Computed values

clean Ru(0001), band of the up-and-down vibration of H bonded to three Ru (mixed with the in-plane vibration of H bonded to three Ru; 3 modes per cell) at the reacting site before the step SiH2* → SiH* + H* (earlier: SiH4 dissociates at its bond to H, then the fragment gives H to the face), cell area 1.0 nm²; r2SCAN+rVV10 (remark: such values missed their lab check in r2SCAN+rVV10; one H had left the Si atom beforehand, which the equation doesn't show); harmonic wavenumber (intensity-weighted mean): 1300 cm-1; harmonic wavenumber with D in place of H: 922 cm-1
β-phase Si3N4 (10-10) surface with areal densities of 4.5 NH2/nm² and 4.5 NH/nm², band of the symmetric N-H stretch of hydrogen-bonded NH2 bonded to Si (one mode per cell) at the reacting site after the step N-H* + SiMe3(NMe2) → N-SiMe3* + HNMe2, cell area 1.3 nm²; PBEsol (remark: such values missed their lab check in r2SCAN+rVV10; the product may have lower forms); harmonic wavenumber: 3275 cm-1
clean Mo(110), band of the umbrella of CH3 bonded to Mo and Si (mixed with the antisymmetric deformation of CH3 bonded to Mo and Si; 3 modes per cell) at the reacting site after the step SiMe3(NMe2) → SiMe3* + NMe2*, cell area 1.1 nm²; rev-vdW-DF2 (remark: such values missed their lab check in r2SCAN+rVV10; the product may have lower forms); harmonic wavenumber (intensity-weighted mean): 1300 cm-1
hydroxylated α-Al2O3(0001) (15.3 bridging OH/nm²), band of the Al-O stretch of OH bonded to two Al and Ru (2 modes per cell) at the reacting site after the step O-H* + Ru(EtCp)2 → O-Ru(EtCp)* + EtCpH, cell area 1.4 nm²; rev-vdW-DF2 (remark: such values missed their lab check in r2SCAN+rVV10; the product may have lower forms; less sure, as it couples to atoms that were held); harmonic wavenumber (intensity-weighted mean): 634 cm-1